Computed values

## am-InGaZnO4, O atom (of a hydroxyl; neighbours Zn at 2.09 Å (which has 5 O), In at 2.18 Å (6 O), Zn at 2.28 Å (4 O); H at 0.972 Å; 0.97 Å from the defect) at interstitial H (charge -1; as a hydroxyl; nearest metals Zn at 2.6 Å, Zn at 2.7 Å, In at 2.7 Å, Ga at 3.1 Å and Ga at 3.3 Å)
HSE06 on r2SCAN geometries results
remark: such values missed their lab check; a learned potential made the glass; metals trap two of the electrons, and in HSE06 such forms are almost never as stable as charge +1; includes a lasting rearrangement of the glass
electric quadrupole coupling constant C_Q of the O-17 nucleus: -6.04 MHz
ηQ: 0.39